Simulation summary

We ran DFT (PBEsol) on InAl3Sb2P2 (No. 156) and found that its lowest optical phonon at the zone centre (negative if imaginary) is 38.21 cm⁻¹.
We ran r²SCAN+rVV10 on Zr2GaC MAX phase and found that its density of states within about 0.2 eV of the Fermi level is 0.321 states/eV per atom and its energy relative to the R3m structure is -32.35 meV/atom.
When AuHg2GaTe4 (No. 121) is calculated with hybrid DFT (HSE06), the energy of formation is -0.30 eV/atom.
We ran hybrid DFT (HSE06) on V5RhGa2 (P-4m2) and found that its density of states within about 0.2 eV of the Fermi level is 0.218 states/eV per atom.